Computed values

1. tetragonal HfO₄Si (I4₁md, no. 109): DFT (LDA) lowest optical phonon at the zone centre (negative if imaginary) -31.13 cm⁻¹, mean electronic relative permittivity 4.354, long-wavelength refractive index (mean over directions) 2.087, birefringence (extraordinary less ordinary index) 0.065 [experiment: HfO4Si (phase not stated): electronic permittivity 3.8]
2. cubic Cs₂F₆RbY (Fm-3m, no. 225): DFT-PBE lowest optical phonon at the zone centre (negative if imaginary) -73.59 cm⁻¹
3. trigonal CoPd₂Si₆ (P-3m1, no. 164): SevenNet-l3i5 (machine-learned potential) (remark: doubtful: it relaxed to a cell whose proportions differ from the given one's by over 8%) lowest optical phonon at the zone centre (negative if imaginary) 46.17 cm⁻¹
4. rhombohedral Cl₂LaP₂Ta (R-3m, no. 166): PET-OMat-S (machine-learned potential) lowest optical phonon at the zone centre (negative if imaginary) -131.1 cm⁻¹
5. BrGaS, ultrathin sheet, -0.5% biaxial strain in its plane: DFT-PBEsol lowest optical phonon at the zone centre (negative if imaginary) 51.92 cm⁻¹
6. SnGeSi6 (R3m), at 2 GPa: DFT (LDA) lowest optical phonon at the zone centre (negative if imaginary) 83.38 cm⁻¹
7. ScAlBN3 (P3m1), on the lattice of GaAlBN3: PET-OMAD-S (machine-learned potential) lowest optical phonon at the zone centre (negative if imaginary) -63.98 cm⁻¹
8. orthorhombic Mg₂O₃Zn (Immm, no. 71): DFT-PBEsol lowest optical phonon at the zone centre (negative if imaginary) 159.4 cm⁻¹, mean electronic relative permittivity 3.790
9. ScY2AlO6 (R3): SevenNet-l3i5 (machine-learned potential) lowest optical phonon at the zone centre (negative if imaginary) 159.6 cm⁻¹
10. rock-salt AsLa (Fm-3m, no. 225), +1.5% uniaxial strain along [110]: MACE-MPA-0 (machine-learned potential) lowest optical phonon at the zone centre (negative if imaginary) 113.3 cm⁻¹
11. tetragonal As₂CoMnSr (I-4m2, no. 119): MACE-MPA-0 (machine-learned potential) lowest optical phonon at the zone centre (negative if imaginary) 98.38 cm⁻¹
12. rhombohedral SbTe₃Tl₃ (R3m, no. 160): PET-MAD-S 1.6 (machine-learned potential) lowest optical phonon at the zone centre (negative if imaginary) 19.66 cm⁻¹